Calculated properties

According to HSE06 on r2SCAN geometries, an O atom (bonded to 3 Ga; to 1 In and 3 Ga without the defect; 3.11 Å from the defect) at an O vacancy holding one H (charge -1; as H on metal; the missing O was bonded to 2 In, 1 Ga and 1 Zn; nearest metals In at 1.7 Å, Zn at 2.2 Å, Ga at 2.3 Å, In at 3.1 Å and Ga at 3.4 Å) in amorphous multicomponent oxide with In, Ga and Zn cations in a mole ratio of 2:3:1 (remark: such values missed their lab check; a learned potential made the glass; it may ionize in a larger cell; metals trap two of the electrons, and in HSE06 such forms are almost never as stable as charge +1) has a ¹⁷O quadrupolar coupling constant C_Q of 4.39 MHz.